According to HSE06 ΔSCF on r2SCAN+rVV10 geometries, a surface N atom (bonded to 2 Si, and to Si of the adsorbate; 0.2 Å below the adsorbate-free surface's top heavy atom) beside reacted SiH2(NHtBu)2 (split into C8H19N2Si (on N and Si), H (on Si) and 2 × H (on N)) on bare β-Si3N4(0001) (coverage 0.67 per nm²) (remark: its lab check passed, but had no case like this; the surface is metastable, as it has a lower form; other products may be lower) has a N 1s binding energy (referenced to the vacuum level of the adsorbate-free surface, calibrated to one measured line) of 402.68 eV and a N 1s binding energy shift relative to the substrate peak of 0.02 eV.
According to RPBE ΔSCF on r2SCAN+rVV10 geometries, a surface N atom (bonded to 5 Ti, and to Si of the adsorbate; level with the adsorbate-free surface's top heavy atom) beside intact adsorbed SiH3(NMe2) on clean TiN(100) (areal coverage of 0.86 per square nanometer) (remark: its lab check passed, but had no case like this) has a N 1s binding energy (referenced to the Fermi level, calibrated to one measured line) of 397.41 eV and a N 1s binding energy shift relative to the substrate peak of 0.19 eV.
At the PBEsol ΔSCF on r2SCAN+rVV10 geometries level, an N atom (in C2H6N; bonded to 2 C, and to 2 W of the surface) of the adsorbed product of the step SiMe3(NMe2) → SiMe3* + NMe2* on O-covered W(110) (0.50 ML, threefold sites, 2×1) (areal coverage of 0.88 per square nanometer) (remark: its lab check passed, but had no case like this; the product may have lower forms) shows a N 1s binding energy (referenced to the Fermi level, calibrated to one measured line) of 398.69 eV.
According to r2SCAN ΔSCF on r2SCAN+rVV10 geometries, an N atom (bonded to 2 C and Hf, and to Hf of the surface; one of 2 alike) of intact adsorbed Hf(NMe2)4 on monoclinic HfO2(001) hydroxylated to 7.6 bridged OH groups/nm² (areal coverage of 0.95 per square nanometer) (remark: its lab check passed, but had no case like this; at best metastable, as a reacted form is lower) has a N 1s binding energy (referenced to the vacuum level of the adsorbate-free surface, calibrated to one measured line) of 402.65 eV.
At the r2SCAN ΔSCF on r2SCAN+rVV10 geometries level, an N atom (bonded to H and 2 C, and to Zn of the surface; donating an H bond to O) of intact adsorbed HNMe2 on hydroxylated (0001) slab of wurtzite ZnO (bridging OH: 5.6 nm⁻²) (areal coverage of 0.92 per square nanometer) (remark: the slab has an unscreened polarization field; the slab's own field lowers the top's lines by roughly 0.2 eV against the substrate's; a bond of the surface opens) shows a N 1s binding energy (referenced to the vacuum level of the adsorbate-free surface, calibrated to one measured line) of 403.34 eV.
At the PBEsol ΔSCF on r2SCAN+rVV10 geometries level, a surface N atom (bonded to 5 Ta, and to Ti of the adsorbate; 0.6 Å below the adsorbate-free surface's top heavy atom) beside intact adsorbed TiCl4 on TaN(100) (cubic, clean, distorted) (areal coverage of 0.65 per square nanometer) (remark: its lab check passed, but had no case like this; the thin slab distorts; the surface is metastable, as it has a lower form; the slab is probably too thin, so it may be 0.4 eV off) shows a N 1s binding energy (referenced to the Fermi level, calibrated to one measured line) of 398.34 eV and a N 1s binding energy shift relative to the substrate peak of -0.30 eV.